We ran r2SCAN+rVV10 on an isolated Mo adatom at the A-type step (square microfacet) of Ag(111) (remark: this method missed its lab check on metal adatoms; one such structure, met by chance) and found that its adsorption energy relative to the gas-phase atom after incorporation into or restructuring of the surface is -2.876 eV.

When an ordered monolayer of the phosphonic acid C10H6F17O3P (R-PO(OH)2 → RPO3* + H2, R = 1H,1H,2H,2H-perfluorodecyl) on bare Au(111) substrate (2.29 molecules per square nanometre, with 1 in the computational cell) is calculated with optB88-vdW on rev-vdW-DF2 geometries (remark: this kind of calculation missed its lab check; such changes were mostly too negative; noisy by about 0.05 eV; without the herringbone reconstruction), the coating-induced work function change is 1.67 eV.

We ran rev-vdW-DF2//r2SCAN+rVV10 on a rearranged form of amorphous Si3N4 with NH2 and NH, after replacing 0.9 NH2 per nm² by Br (1.16 nm² cell) (remark: one patch of a glass that a learned potential made; the starting surface has a lower form) and found that its shift of the vacuum level from the unmodified surface, relative to the potential deep in the slab is 0.23 eV.

When an O atom (bonded to 1 In, 1 Ga and 1 Zn; 2.86 Å from the defect) at an O vacancy (charge 0; the missing O was bonded to 1 Ga and 2 Zn; nearest metals Ga at 1.4 Å, Zn at 1.5 Å, Zn at 2.1 Å, Zn at 3.1 Å and In at 3.5 Å) in amorphous 2:1:3 indium-gallium-zinc oxide is calculated with LAK on r2SCAN geometries (remark: such values missed their lab check; a learned potential made the glass), the ¹⁷O C_Q is 3.01 MHz.